First-principles data

When La3ScNi8 (space group R3m) is calculated with DFT-r2SCAN, the number of electrons in occupied 5d states per La atom is 2.7, the band center ε_5d − E_F of occupied La states is -2.84 eV, the number of electrons in occupied 4f states per La atom is 0.3, the band center ε_4f − E_F of occupied La states is -1.93 eV, the number of electrons in occupied 3d states per Sc atom is 1.8 and the band center ε_3d − E_F of occupied Sc states is -2.38 eV.
When Ti2VFe (space group P4/mmm) is calculated with DFT-r2SCAN, the real part ε_1 of the complex permittivity for 633 nm light is 5.2 and the imaginary relative permittivity (2nk) at 633 nm is 27.